First-principles data

formula & system & method & remark & segregation energy ΔE_seg from a bulk Ru substitutional site (negative if bound) [eV] \\
\hline
Ni at the (11-21)[1-100] symmetric tilt grain boundary in hcp Ru & substituting for Ru 1.9 Å from the boundary plane, one solute atom per 0.84 nm² & DFT-r2SCAN & this method missed its lab check & -0.18 \\
W at the coincidence-site interface joining Ru(0001) to TiN(001) & solute at the most open of the Ru sites, 1.01 nm² of interface per solute, matching 16:11 surface unit cells, rotated 4.3°, TiN at 3.1% and -0.2% strain & DFT-r2SCAN & not checked against measurements; an idealized interface, with no sites tried inside the TiN & -0.31 \\